{"compound": "Mn2VB3", "space_group": "Cmcm", "method": "DFT-r2SCAN", "density ρ [g/cm³]": 6.16, "ΔE vs. competing phases [meV/atom]": 57, "cohesion energy [eV atom⁻¹]": 5.51, "DOS at the Fermi level [per eV per atom]": 0.42}
{"compound": "perovskite YbRbF3", "method": "r²SCAN+rVV10", "remark": "the magnetic order is undecided", "largest atom-resolved magnetic moment [μB]": 0.11, "magnetic polarization J [T]": 0.01, "energetic preference for ferromagnetism over the lowest-lying alternative ordering [meV per magnetic atom]": 4}
{"compound": "Ga3TiSc5", "space_group": "P6322", "method": "DFT-PBE", "density ρ [g/cm³]": 4.48, "ΔE vs. competing phases [meV/atom]": 29, "cohesion energy [eV atom⁻¹]": 4.20, "DOS at the Fermi level [per eV per atom]": 0.98}
{"compound": "GaFe", "space_group": "P4/mmm", "method": "DFT-r2SCAN", "density ρ [g/cm³]": 7.99, "cohesion energy [eV atom⁻¹]": 3.78, "DOS at the Fermi level [per eV per atom]": 0.372}
{"compound": "HgAuCs", "space_group": "I-42m", "method": "DFT-r2SCAN", "volume [A^3/atom]": 35.1}
{"compound": "Tl3Hg3Ca2", "space_group": "Im-3m", "method": "DFT-r2SCAN", "density ρ [g/cm³]": 10.23, "ΔE vs. competing phases [meV/atom]": 38, "DOS at the Fermi level [per eV per atom]": 0.58}
{"compound": "GaGdLi", "space_group": "P-62m", "method": "DFT-r2SCAN", "largest atom-resolved magnetic moment [μB]": 7.25, "magnetic polarization J [T]": 0.00, "absolute DOS spin polarization at EF [%]": 0.0, "energetic preference for ferromagnetism over the lowest-lying alternative ordering [meV per magnetic atom]": -32}
{"compound": "Li4FeO5", "space_group": "I4/m", "method": "r²SCAN+U", "formation energy [eV atom⁻¹]": -1.64}
{"compound": "FeMg2LiO4", "space_group": "I4/mmm", "method": "r²SCAN+U", "computed bandgap [eV]": 2.78}
{"compound": "Au15Ba2As2", "space_group": "R-3m", "method": "DFT-r2SCAN", "computed bandgap [eV]": 0.00}
{"compound": "CoGd6Te2", "space_group": "P-62m", "method": "DFT-PBE", "largest atom-resolved magnetic moment [μB]": 7.20, "magnetic polarization J [T]": 2.14, "absolute DOS spin polarization at EF [%]": 23, "energetic preference for ferromagnetism over the lowest-lying alternative ordering [meV per magnetic atom]": 3}
{"compound": "NaCl-type GdP", "method": "DFT-r2SCAN", "volume [A^3/atom]": 23.7}